| crystal | case | functional | remark | result |
|---|---|---|---|---|
| m-ZrO₂ (-111) slab in vacuum (P21/c, 6 cation layers) | bare, doped with 1 Al for Zr and 1 F for O per 44 Å² cell, dopants in the middle layers | r2SCAN+rVV10 | not checked against measurements | avg. effective CN of Al 5.9; average bond length d_avg at the Al site 1.942 Å; average Bader charge of Al 2.53 e; mean number of cations bound to F 3; average bond length d_avg at the F site 2.150 Å; average Bader charge of F -0.85 e |
| free-standing TiO₂(110) thin film (rutile, P42/mnm, 6 cation layers) | 2×1 cell, bare, Al–F codoped (1 Al for Ti, 1 F for O) per 38 Å² cell, dopants in the middle layers | r2SCAN+rVV10 | not checked against measurements | avg. effective CN of Al 5.9; average bond length d_avg at the Al site 1.897 Å; average Bader charge of Al 2.53 e; mean number of cations bound to F 3; average bond length d_avg at the F site 2.100 Å; average Bader charge of F -0.84 e |
| substrate-free HfO₂ film with a thickness of 6 cation layers, cut parallel to the (010) plane of the polar Pca21 crystal | polar axis c, 2×1 cell, bare, doped with 1 Al for Hf and 1 interstitial H per 53 Å² cell, dopants in the middle layers | r2SCAN+rVV10 | not checked against measurements | avg. effective CN of Al 4.0; average bond length d_avg at the Al site 1.811 Å; average Bader charge of Al 2.50 e; min. Al–H dist. 3.92 Å; mean change of the bond vectors well away from the dopants 0.11 Å |